Calculated properties

crystal  space group  case  method  remark  result
CaNiGeH  P4/nmm  -0.5% biaxial strain in the (100) plane  r²SCAN  -  density of states within about 0.2 eV of the Fermi level 0.336 states/eV per atom
manganese niobium sulfide (MnNbS4)  P-6m2  -  r²SCAN  not the ground state  density of states within about 0.2 eV of the Fermi level 0.385 states/eV per atom; spin polarisation near the Fermi level -15.40 %; largest spin moment on one atom 3.142 μB
BaPtIn  P-6m2  -  RPBE  -  density of states within about 0.2 eV of the Fermi level 0.745 states/eV per atom; mean Fermi velocity 4.434 10⁵ m/s
cesium gold indium iodide (Cs2AuInI6)  P4/mmm  -  r²SCAN  -  density of states within about 0.2 eV of the Fermi level 0.103 states/eV per atom
intermetallic YMnCo  Imma  biaxial ε∥ = -2%, (001) plane  GGA-PBEsol  -  density of states within about 0.2 eV of the Fermi level 1.126 states/eV per atom; spin polarisation near the Fermi level -14.37 %; largest spin moment on one atom 2.034 μB; energy relative to the unstrained cell 5.564 meV/atom; mean in-plane stress, positive in tension -2.821 GPa
intermetallic IrRh2Sn  I4/mmm  -  MS2  -  density of states within about 0.2 eV of the Fermi level 1.088 states/eV per atom; mean Fermi velocity 2.349 10⁵ m/s
lanthanum scandium iron oxide (La2ScFeO6)  P4/mmm  -  GGA-PBE  -  density of states within about 0.2 eV of the Fermi level 0.421 states/eV per atom; spin polarisation near the Fermi level -76.75 %
rock-salt HfN  Fm-3m  -  GGA-PBE  -  density of states within about 0.2 eV of the Fermi level 0.299 states/eV per atom
intermetallic Ta4OsFe2Ir  R-3m  uniaxial strain ∥ [0001]: -1.2%  GGA-PBE  -  density of states within about 0.2 eV of the Fermi level 0.830 states/eV per atom; spin polarisation near the Fermi level 28.07 %; largest spin moment on one atom 1.793 μB; energy relative to the unstrained cell 1.600 meV/atom; uniaxial stress, positive in tension -2.820 GPa
lanthanum silicide (La3Si2)  P4/mbm  at 2 GPa  optB86b-vdW  -  density of states within about 0.2 eV of the Fermi level 1.090 states/eV per atom
cesium mercury indium bromide (Cs2HgInBr6)  P4/mmm  -  GGA-PBEsol  doubtful  density of states within about 0.2 eV of the Fermi level 0.107 states/eV per atom
W2CoAl5  P4/mmm  +1.5% uniaxial strain along [100]  GGA-PBEsol  -  density of states within about 0.2 eV of the Fermi level 0.436 states/eV per atom; spin polarisation near the Fermi level -53.77 %; largest spin moment on one atom 1.263 μB; energy relative to the unstrained cell 1.437 meV/atom; uniaxial stress, positive in tension 2.192 GPa